First-principles data

* GeH4 adsorbed on bare Ti(0001), coverage 0.84 per nm², reacted: split into GeH (on Ti) and 3 × H (on Ti), 3 Ge-H bonds opened: r2SCAN+rVV10 (remark: the slab's magnetism is unchecked; the slab's magnetism is probably much exaggerated; some Bader basins are ill defined) net Bader charge on the adsorbate's original atoms -3.13 e